1. Mg1 S1 Se1 Sn1 (C2/m): HSE06 energy of formation -0.88 eV/atom
2. ordered Rb0.5Na2.5P (P3m1): HSE06 energy of formation -0.32 eV/atom